Task: estimate the r2SCAN on r2SCAN+rVV10 geometries result for an O atom (in a molecule with no bond to the surface; bonded to C; accepting an H bond from O) of intact adsorbed HCOOH on trimethylsilylated α-cristobalite SiO2(101) (2.4 OSiMe3/nm², 2.4 OH/nm²) (adsorbate coverage of 0.61 per nm²) (remark: one of several forms of this termination; at best metastable, as a reacted form is lower).
Answer: net Bader charge of the oxygen atom in the ground state -1.22 e, Bader charge of O with the core hole (hole charge included) -0.68 e and core-hole-induced increase in the adsorbate's Bader electron count (overestimates CT) 0.11

Q: What does r2SCAN on r2SCAN+rVV10 geometries give for a surface O atom (bonded to H and 2 Al, and to In of the adsorbate; donating 2 H bonds to O; 0.1 Å above the adsorbate-free surface's top heavy atom) beside intact adsorbed InMe3 on hydroxyl-covered (0001) face of alpha-Al2O3 bearing 15.3 bridged OH groups per square nanometre (adsorbate coverage of 0.73 per nm²)?
A: The net Bader charge of the oxygen atom in the ground state is -1.49 e and the Bader charge of O with the core hole (hole charge included) is -0.92 e.

Q: What does r2SCAN on r2SCAN+rVV10 geometries give for a surface O atom (bonded to 3 Hf, and to Ru of the adsorbate; 1.4 Å below the adsorbate-free surface's top heavy atom; one of 2 alike) beside the adsorbed product of the step O-H* + Ru(EtCp)2 → O-Ru(EtCp)* + EtCpH on hydroxylated (-111) surface of monoclinic HfO2 with 2.3 terminal and 2.3 bridging OH groups per nm² (adsorbate coverage of 0.76 per nm²) (remark: the product may have lower forms)?
A: The net Bader charge of the oxygen atom in the ground state is -1.31 e, the Bader charge of O with the core hole (hole charge included) is -0.82 e and the initial-state ΔBE(O 1s) range across like atoms (max − min) is 0.19 eV.

Q: What does r2SCAN on r2SCAN+rVV10 geometries give for a surface O atom (bonded to Ga, Zn and In, and to Zr of the adsorbate; 1.7 Å below the adsorbate-free surface's top heavy atom) beside intact adsorbed Zr(NMe2)4 on bare a-InGaZnO4 surface (adsorbate coverage of 0.86 per nm²) (remark: one small patch, and a learned potential made the glass; partly dissociated, with a bond stretched by over 18%)?
A: The net Bader charge of the oxygen atom in the ground state is -1.33 e and the Bader charge of O with the core hole (hole charge included) is -0.83 e.